Computed values

1. CH₂ adsorbate on Co(0001): rev-vdW-DF2 (remark: this method missed its lab check) formation energy w.r.t. CH₄(g) + H₂(g) 0.84 eV
2. CH₂CHCCH₂ adsorbate on Ru(101̄5): optB88-vdW//rev-vdW-DF2 (remark: the same calculation in rev-vdW-DF2 missed its lab check) formation energy w.r.t. CH₄(g) + H₂(g) 2.68 eV
3. molecular O₂ at an interstitial site in a-In₂O₃, vs. gas-phase O₂, Fermi level set to the CB edge, site by a void, relaxed structure for q = 0: triplet O₂, zero metal coordination on each O: HSE06 (relaxed in HSE06) (remark: a learned potential made the glass; not checked against measurements, and a related check on crystals missed; without dispersion; one site in one model) formation energy of the defect in the 0 charge state 1.34 eV, formation energy of the defect in the -1 charge state 0.60 eV, formation energy of the defect in the -2 charge state 0.26 eV
4. Ti(N(CH3)2)2Cl adsorbed on Si-terminated C49-TiSi2(021) (axes a < c < b): optB88-vdW//rev-vdW-DF2 (remark: the same calculation in rev-vdW-DF2 missed its lab check) formation energy relative to Ti(s), CH₄(g), NH₃(g), HCl(g) and H₂(g) -0.77 eV